[rev-vdW-DF2] SiI2 adsorbed on tetragonal MoSi2(110) with mixed Mo/Si termination (remark: some starts fell apart, so it may be short-lived): adsorption-induced change in zero-point energy = 0.02 eV, net Bader charge of the adsorbate = -0.36 e, work function change upon adsorption at one adsorbate per 1.25 nm² = 0.19 eV, wavenumber of the stiffest harmonic adsorbate mode = 297 1/cm
[rev-vdW-DF2] CH2CF2* on Rh(100): adsorption-induced change in zero-point energy = -0.01 eV, net Bader charge of the adsorbate = -0.27 e, work function change upon adsorption at one adsorbate per 1.16 nm² = 0.04 eV, wavenumber of the stiffest harmonic adsorbate mode = 3031 1/cm